DFT results

At the PBEsol level, Cu1 Ir1 Mo3 Ti3 (R3, #146) shows a lowest zone-center optical phonon frequency (negative if imaginary) of 116.2 cm-1, a phonon-limited basal-plane resistivity at 300 K of 97.88 micro-ohm cm, a ρ_c (phonon-limited, 300 K) of 73.15 micro-ohm cm, a dimensionless electron–phonon coupling λ_el-ph of 0.600 and an average distance an electron travels between collisions at 300 K of 2.134 nm.

At the SCC-DFTB (tight binding) level, hexagonal diamond Si (P63/mmc, #194) (under +3% shear between [1-100] and [0001]) shows a lowest zone-center optical phonon frequency (negative if imaginary) of 125.4 cm-1.

According to SG4, Li2 Se3 Si1 (Imm2, #44) has a lowest zone-center optical phonon frequency (negative if imaginary) of 41.58 cm-1.

According to PBEsol, Cd2 O4 Sn1 (Pbam, #55) (under +3.6% shear between [001] and [010]) has a lowest zone-center optical phonon frequency (negative if imaginary) of 73.28 cm-1.

According to r²SCAN+D3(BJ)-ATM, SrGa4O7 (C2/c) has a lowest zone-center optical phonon frequency (negative if imaginary) of 73.35 cm-1, an average high-frequency dielectric constant of 3.112 and a long-wavelength refractive index n_∞ averaged over polarisation directions of 1.764.

At the HISS level, Ge1 Mn1 Zn1 (P4/nmm, #129) (remark: not the ground state) shows a lowest zone-center optical phonon frequency (negative if imaginary) of 61.27 cm-1.

At the HSE06 level, Ag1 Si2 Sr1 Zn2 (P-3m1, #164) shows a lowest zone-center optical phonon frequency (negative if imaginary) of 68.70 cm-1.

At the SevenNet-0 (machine-learned potential) level, Si1 Zn3 Zr2 (Pmm2, #25) shows a lowest zone-center optical phonon frequency (negative if imaginary) of 59.68 cm-1.

According to r2SCAN, Ga1 H1 I1 (Immm, #71) has a lowest zone-center optical phonon frequency (negative if imaginary) of 33.71 cm-1, an average high-frequency dielectric constant of 4.930 and a long-wavelength refractive index n_∞ averaged over polarisation directions of 2.220.

At the MACE-MPA-0 (machine-learned potential) level, CsK4CuO2S (P4/mmm) shows a lowest zone-center optical phonon frequency (negative if imaginary) of 26.36 cm-1.

According to HSE06, ordered Cd0.75Zn0.25S0.75Te0.25 (Pm, #6) ((010)-plane biaxial strain: +1%, cell clamped out of plane) has a lowest zone-center optical phonon frequency (negative if imaginary) of 46.14 cm-1.

At the PBEsol level, O6 Pb1 Si1 Te1 (P312, #149) shows a lowest zone-center optical phonon frequency (negative if imaginary) of 82.50 cm-1, an average high-frequency dielectric constant of 4.340, a long-wavelength refractive index n_∞ averaged over polarisation directions of 2.083 and an optical birefringence (extraordinary minus ordinary) of -0.016.

At the GFN1-xTB (tight binding) level, GaAl3As3Sb (Pmm2) shows a lowest zone-center optical phonon frequency (negative if imaginary) of -38.52 cm-1.

At the PBEsol level, InGa3AlSb5 (R3m) (-2% biaxial strain in the (0001) plane) shows a lowest zone-center optical phonon frequency (negative if imaginary) of 27.62 cm-1.

At the HSE06+D3(BJ) level, TiPtS2Se2 (P-3m1) (at 3 GPa) shows a lowest zone-center optical phonon frequency (negative if imaginary) of 55.61 cm-1.

At the PET-OMat-S (machine-learned potential) level, N3 Ta2 Zr1 (P-62c, #190) shows a lowest zone-center optical phonon frequency (negative if imaginary) of 148.9 cm-1.

According to LDA, Cr1 Fe1 Ta2 (Fm-3m, #225) has a lowest zone-center optical phonon frequency (negative if imaginary) of 173.9 cm-1.

At the PBEsol level, Ba2 Ir1 Ni1 O6 (Fm-3m, #225) shows a lowest zone-center optical phonon frequency (negative if imaginary) of 121.8 cm-1.

At the PBEsol level, BaHfN2O8 (C2/m) shows a lowest zone-center optical phonon frequency (negative if imaginary) of -77.12 cm-1, an average high-frequency dielectric constant of 3.468 and a long-wavelength refractive index n_∞ averaged over polarisation directions of 1.862.

According to MACE-MPA-0+D3(BJ) (machine-learned potential), Cl3 Rb1 (R-3m, #166) has a lowest zone-center optical phonon frequency (negative if imaginary) of 58.32 cm-1.

According to r2SCAN, ordered InAs0.6Sb0.4 (I-4m2, #119) has a lowest zone-center optical phonon frequency (negative if imaginary) of 35.83 cm-1, an orientation-averaged phonon thermal conductivity at 300 K of 10.86 W/m·K, a lattice thermal conductivity perpendicular to the c axis at 300 K of 12.31 W/m·K and an orientation-averaged phonon thermal conductivity at 300 K for isotopically pure material of 10.89 W/m·K.

At the PET-MAD-S 1.6 (machine-learned potential) level, ordered PbMgS1.5Se0.5 (Pmm2, #25) shows a lowest zone-center optical phonon frequency (negative if imaginary) of -55.72 cm-1.

According to PBEsol, ordered Cd0.6Zn0.4S (I-4m2, #119) has a lowest zone-center optical phonon frequency (negative if imaginary) of 44.18 cm-1, an orientation-averaged phonon thermal conductivity at 300 K of 10.21 W/m·K, a lattice thermal conductivity perpendicular to the c axis at 300 K of 11.20 W/m·K and an orientation-averaged phonon thermal conductivity at 300 K for isotopically pure material of 10.72 W/m·K.

At the PBEsol level, Sc2Co2MnCuGe4 (C222) shows a lowest zone-center optical phonon frequency (negative if imaginary) of 72.00 cm-1.